DFT results

compound & system & method & shortest bond length of N at its most favourable position at the domain wall [Å] & AIM charge of N (Bader partitioning) at its optimal site at the domain wall [e] & shortest bond length of N in the energetically favoured domain [Å] & Q$_{B}$(N), lower-energy domain [e] \\
\hline
O-site N at the (011) head-to-tail 90° domain boundary in ferroelectric Pca21 Hf$_{0.5}$Zr$_{0.5}$O$_{2}$ & a twin that exchanges b and c, by the operation (a,c,b), cations ordered in planes that alternate along a, charge -1, defect at (0.25, 0.75, 0.75) of the non-polar parent's cell, 3-fold O site, one defect per 75 Å² of wall & r2SCAN+rVV10 & 2.04 & -1.73 & 2.01 & -1.69 \\